DFT results

formula & symmetry & case & method & V/N [Å³/atom] \\
\hline
ordered Hg0.5Mg0.5Se0.5Te0.5 & R3m & - & PBE+D3(BJ) & 31 \\
Pb2GeS3 & P-3m1 & +2.4% biaxial strain in the (0001) plane & GGA-PBEsol & 24 \\
ordered Sr0.5Ca0.5SnO3 & Fm-3m & - & MACE-MPA-0 (machine-learned potential) & 14 \\
CSi7 & Pmm2 & - & GFN1-xTB (tight binding) & 19 \\